Calculated properties

4H-SiC (P63mc), Zr on C's site, 4H polytype, quasi-cubic (k) C site, charge +1, 1 unpaired electron, Zr relaxed off the site, no free-carrier scattering, averaged over directions
functional: r²SCAN + T-matrix and Boltzmann transport
remark: this method missed its lab check on dopants that give free carriers; the defect's scattering is probably a little low; leaves out scattering by the defect's spin or reorientation
n_defect for a 10% reduction in κL at 300 K: 1.4e+18 per cm³
n_defect for a 50% reduction in κL at 300 K: 2.7e+19 per cm³

2H-AlN, Fe at an interstitial site, isotropic average, +1 charge state, 3 unpaired spins, electron-phonon scattering not included
functional: HSE06 (partly with r²SCAN force constants) + T-matrix and Boltzmann transport
remark: the same calculation in r2SCAN missed its lab check on dopants that give free carriers; the defect's scattering is probably a little low; leaves out scattering by the defect's spin or reorientation
n_defect for a 10% reduction in κL at 300 K: 5e+18 per cm³
n_defect for a 50% reduction in κL at 300 K: 7.3e+19 per cm³